Task: estimate the PBEsol on HSE06 geometries result for rhodium in an interstitial position (Rh_i) in Si (elemental silicon) (charge 0, spin 1/2, about C2v symmetry, nucleus: Si with 4 Si at 2.32 to 2.40 Å and 1 Rh at 2.41 Å, 2.41 Å from the atom with the most spin, mean of 2 alike) (remark: not a gapped ground state in this method; sensitive to the k-mesh; the isotropic part lacks core polarization).
Answer: isotropic ²⁹Si hyperfine coupling a -6.83 MHz and axial ²⁹Si hyperfine coupling b (A∥ = a + 2b) -5.64 MHz

Task: estimate the rev-vdW-DF2 result for the band of the rock of CH3 bonded to Si (mixed with the antisymmetric Si-C stretch of CH3 bonded to Si; the 3rd highest in wavenumber of 3 such; one mode per cell) at the reacting site after the step O-H* + SiMe3(NMe2) → O-SiMe2(NMe2)* + CH4 on a-SiO2 (4.1 OH/nm²) (computational cell 1.5 nm² in area) (remark: not checked against measurements; one small patch, and a learned potential made the glass; the product may have lower forms).
Answer: infrared intensity (per cell, field normal to the surface) 0.9 km/mol

Q: What does ωB97X-D3(BJ) give for gaseous ZrCl3(O2CH) (name: trichloro(formato)zirconium)?
A: The zero-point energy is 0.756 eV, the lowest harmonic wavenumber is 33 cm-1 and the highest harmonic wavenumber is 3124 cm-1.

Task: estimate the DFT-r2SCAN result for a single N-for-O substitution in an amorphous oxide with cation composition In:Ga:Zn = 1:3:2 (original local environment of the O site: 1 Ga at 1.85 Å, 2 In at 2.06 and 2.12 Å, 1 Zn at 2.47 Å) (remark: a learned potential made the glass; not checked against measurements, and a related check on crystals missed; one site in one model).
Answer: reaction energy of filling the O vacancy (negative if favourable) (from ½N2, charge 0 when empty and -1 when filled, Fermi level at the conduction band minimum) 0.34 eV and reaction energy of filling the O vacancy (negative if favourable) (from ½N2, charge +2 when empty and -1 when filled, Fermi level at the conduction band minimum) -0.18 eV

Q: What does DFT-r2SCAN give for a Ga atom (neighbours O at 1.81, 1.84, 1.86 and 1.91 Å; nearest metal Zn at 3.10 Å; 2.97 Å from the defect) at interstitial H (charge 0; as H on metal; nearest metals Zn at 1.6 Å, In at 2.0 Å, Zn at 2.5 Å, Zn at 2.7 Å and Ga at 3.0 Å) in amorphous InGaZnO4 (remark: a learned potential made the glass; the structure isn't a minimum in HSE06; this form is never the stable one in HSE06)?
A: The net s spin on the atom (in its PAW sphere) is -0.001 electrons, the net p spin on the atom (in its PAW sphere) is -0.002 electrons and the net d spin on the atom (in its PAW sphere) is 0.000 electrons.

Q: What does r²SCAN on HSE06 geometries give for a substitutional aluminum impurity (AlC) in diamond (carbon) (charge +1, spin 1, about C3v symmetry, nucleus: C with 4 C at 1.49 to 1.56 Å, 1.49 Å from the atom with the most spin, mean of 3 alike) (remark: probably depends on the cell's size)?
A: The net spin on the atom (in its Voronoi cell) is 0.011 electrons.

Q: What does PBEsol ΔSCF on r²SCAN+rVV10 geometries give for a C atom (bonded to H and 2 C, and to Ru of the surface) of intact adsorbed Pt(MeCp)Me3 on Ru(0001)-(2×2) with 0.25 ML of O in hcp sites (adsorbate coverage of 0.99 per nm²) (remark: its lab check passed, but had no case like this; partly dissociated, with a bond stretched by over 18%)?
A: The core-level C 1s binding energy (from the Fermi level, calibrated to one measured line) is 283.49 eV.

Task: estimate the HSE06-D3(BJ)//r²SCAN+rVV10 result for the reaction MoCl5 → MoCl4* + Cl* at a full inhibitor layer of bis(dimethylamino)dimethylsilane (bound by SiMe2(NMe2)2 + H* → SiC4H12N* + C2H7N; 2.0 per nm²) on amorphous TiO2 surface with an OH density of 4.1 nm⁻² (1.46 nm² of surface per supercell) (remark: not checked against measurements; in the adsorbed product the ligand only bridges to the surface; its electronic state is in doubt; one patch of a glass that a learned potential made).
Answer: reaction energy (from the separated reactants to the adsorbed products) -0.79 eV

Q: What does PBE0-D3(BJ)//ωB97X-D3(BJ) give for gas-phase H2 activation by Rh(CH2CHCH2)(CO)2 through oxidative addition to yield RhH2(CH2CHCH2)(CO)2 (remark: the same calculation in ωB97M-V missed its lab check on activation energies)?
A: The transition-state enthalpy at 298 K (relative to the separated reactants, singlet path, step 1 of 2) is 34.9 kJ/mol.

Q: What does RPBE//r²SCAN+rVV10 give for the reaction H* + H* → H2(g) (recombinative desorption) at the two atoms of one dimer (Si-H and Si-H) on otherwise clean Si(001)-2×1, with one Ge atom just under the site (2.36 nm² cell) (remark: not checked against measurements)?
A: The reaction energy (to the separated products) is 1.65 eV, the reaction energy (to the adsorbed products, before desorption) is 1.68 eV and the desorption energy of the gaseous product is -0.02 eV.

Q: What does HSE06-D3(BJ)//r²SCAN+rVV10 give for the reaction Ru(tmm)(CO)3 → Ru(tmm)(CO)2* + CO (Ru(tmm)(CO)3 = tricarbonyl(trimethylenemethane)ruthenium) at a full inhibitor layer of bis(dimethylamino)dimethylsilane (bound by SiMe2(NMe2)2 + H* → SiC4H12N* + C2H7N; 1.7 per nm²), less one molecule per cell, on amorphous HfO2 with 6.7 OH per nm² (1.19 nm² cell) (remark: not checked against measurements; a spectator ligand has slipped on or left its metal; one patch of a glass that a learned potential made)?
A: The transition-state energy (relative to the separated reactants) is 0.70 eV, the activation barrier (from the adsorbed state) is 1.76 eV and the shift of the transition-state energy by the inhibitor (inhibited less uninhibited surface, each at its best site) is -0.01 eV.

Task: estimate the rev-vdW-DF2 result for surface-bound Ta(CH3C(CH2)CH3)I4 on Al3Ta(110) with aluminum termination.
Answer: shortest bond from adsorbate Ta to surface Al 2.78 Å, shortest bond from adsorbate Ta to surface Ta 2.92 Å, shortest bond from adsorbate C to surface Al 2.05 Å, shortest bond from adsorbate I to surface Al 2.64 Å, Ta-C bond length within the adsorbate 2.39 Å and Ta-H bond length within the adsorbate 2.19 Å

Q: What does PBEsol ΔSCF on r²SCAN geometries give for the aluminum self-interstitial (Al_i) in AlN (aluminium nitride) (charge +1, atom: N with 5 Al at 1.91 to 2.13 Å, 1.9 Å from the defect) (remark: such values missed their lab check)?
A: The core-level N 1s binding-energy shift (relative to the perfect crystal) is 1.25 eV.

Q: What does PBE0-D3(BJ)//ωB97X-D3(BJ) give for the gas-phase dissociative electron attachment e⁻ + Hf(NH2)(NMe2)3 → Hf(NH2)(NMe2)2 + NMe2⁻ (remark: not checked against measurements)?
A: The thermochemical threshold energy at 0 K is 3.50 eV.

Task: estimate the r²SCAN with spin–orbit coupling + Boltzmann transport with a constant mean free path result for the hafnium antimonide Hf3Sb (I-4, no. 82) (geometry optimized at the r²SCAN level) (remark: the same calculation in r2SCAN missed its lab check; so anisotropic that a polycrystal's value can lie far from the mean).
Answer: apparent carrier density from the size of the mean Hall coefficient at 295 K 0.841 ×10²² cm⁻³ and Hall mobility at 295 K per nm of mean free path 1.61 cm²/(V s)

Q: What does TASK on r²SCAN geometries give for heavily nitrogen-doped SiGe (F-43m, 1.5×10²¹ dopant atoms/cm³ on 6.25% of the germanium sites) (chemically ordered alloy, ordered neutral dopants, lattice constants fixed at pristine r2SCAN values, dopant site symmetry 3m, SOC neglected) (remark: not checked against measurements; another form is close in energy, and other methods may prefer it)?
A: The shift of the valence band edge on doping (aligned at the host's cores) is -0.113 eV, the spectral weight kept by the valence band edge is 78 %, the share of the valence band edge on N is 2.9 % and the spin splitting of the valence band edge (minority minus majority) is -0.043 eV.

Task: estimate the r²SCAN ΔSCF result for the nearest metal to an H on metal at an O vacancy holding one H (charge -1; with two electrons trapped on metals) in amorphous In-Ga-Zn-O (In:Ga:Zn = 10:1:1) (remark: not checked against measurements; a learned potential made the glass; without the cell's charged background, about 0.2 eV higher per unit of positive charge; most sites may ionize in a larger cell; some sites include a lasting rearrangement of the glass; most sites are probably less stable than at charge +1).
Answer: core-level In 3d binding-energy shift (relative to its element's mean in the defect-free film, mean over 7 sites where that is In) 0.14 eV, core-level In 3d binding-energy shift (relative to its element's mean in the defect-free film, lowest of 7 sites where that is In) -0.02 eV and core-level In 3d binding-energy shift (relative to its element's mean in the defect-free film, highest of 7 sites where that is In) 0.37 eV

Q: What does DD-PBE0 on HSE06 geometries give for boron at the carbon position (BC) in 4H-carborundum (P6_3mc, no. 186) (4H polytype, charge 0, spin 1/2, on the quasi-cubic site of C, about C1 symmetry, nucleus: Si with 3 C at 1.87 to 1.90 Å and 1 B at 1.99 Å, 1.99 Å from the atom with the most spin)?
A: The net spin on the atom (in its Voronoi cell) is 0.085 electrons.

Q: What does DFT-r2SCAN give for a Ga atom (bonded to 5 O; to 4 O without the defect; 2.57 Å from the defect) at interstitial H (charge -1; as a hydroxyl; nearest metals In at 2.5 Å, Zn at 2.6 Å, Ga at 2.6 Å, In at 2.6 Å and In at 3.0 Å) in amorphous In-Ga-Zn oxide (In:Ga:Zn = 2:1:1) (remark: such values missed their lab check; a learned potential made the glass; it may ionize in a larger cell; metals trap two of the electrons, and in HSE06 such forms are almost never as stable as charge +1; includes a lasting rearrangement of the glass)?
A: The quadrupole coupling C_Q of ⁷¹Ga is 16.1 MHz and the field-gradient asymmetry η is 0.66.

Q: What does ωB97X-D3(BJ) give for gaseous SnEtCl3⁻ (doublet, anion of: trichloro(ethyl)tin)?
A: The zero-point energy is 1.842 eV.

Task: estimate the DFT-HSE06 result for silicon at the gallium position complexed with a vacant gallium site (SiGa–VGa) in CuAu-type In0.5Ga0.5As (chemically ordered alloy, most stable configuration at every charge state) (remark: not checked against measurements).
Answer: change in formation energy at a hydrostatic volume change of -1.5% (charge -1, Fermi level at the valence band top) -111 meV, change in formation energy at a hydrostatic volume change of +1.5% (charge -1, Fermi level at the valence band top) 85 meV, change in formation energy at -2% biaxial strain in the (001) plane (charge -1, Fermi level at the valence band top) -147 meV, change in formation energy at +2% biaxial strain in the (001) plane (charge -1, Fermi level at the valence band top) 10 meV, change in formation energy at -1% strain under uniaxial stress along [100] of the tetragonal cell in the most favourable orientation (charge -1, Fermi level at the valence band top) -71 meV and change in formation energy at +1% strain under uniaxial stress along [100] of the tetragonal cell in the most favourable orientation (charge -1, Fermi level at the valence band top) -25 meV

Task: estimate the B3LYP-D4/C-PCM result for the second intermediate in the aqueous cleavage of the Ga-N bond of Ga(OH)2(H2O)-NHGa(OH)2(H2O) (a cluster model of GaN) by two HF (3 further explicit waters, etchant at 1 mol/L, its parts already together, a path on which the metal first binds the new group; at this point: with the bond whole and a new group other than water on the metal).
Answer: Ga-N distance (bond to the leaving group) 2.037 Å

Q: What does LC-ωPBE-D3(BJ)/SMD//B3LYP-D4 give for the aqueous cleavage of the Si-O bond of Si(OSi(OH)3)2(OH)-OSi(OH)3 (a cluster model of SiO2) by acid hydrolysis with H3O⁺ (3 additional explicit water molecules, 1 M etchant, associative mechanism) (remark: this method missed its lab check; probably too high, as the hydronium must stay beside the bond)?
A: The Gibbs energy of the reactant complex relative to the separated reactants (25 °C) is 30.9 kJ/mol, the Gibbs energy of the first transition state relative to the separated reactants (Si-O forms, 25 °C) is 97.6 kJ/mol, the Gibbs energy of the first intermediate relative to the separated reactants (adduct, 25 °C) is 93.9 kJ/mol, the Gibbs energy of the second intermediate relative to the separated reactants (adduct, 25 °C) is 93.9 kJ/mol, the Gibbs energy of the third transition state relative to the separated reactants (Si-O breaks and H transfer, 25 °C) is 95.9 kJ/mol and the Gibbs energy of the product complex relative to the separated reactants (25 °C) is 51.2 kJ/mol.

Q: What does LAK on r²SCAN geometries give for an O atom (bonded to 3 Ga; 3.50 Å from the defect) at interstitial H (charge +1; as a hydroxyl; nearest metals Ga at 2.4 Å, Zn at 2.5 Å, Ga at 2.7 Å, Ga at 2.8 Å and Zn at 2.8 Å) in amorphous Ga-Zn-O with Ga:Zn = 2:1 (remark: such values missed their lab check; a learned potential made the glass)?
A: The quadrupole coupling C_Q of ¹⁷O is 5.07 MHz.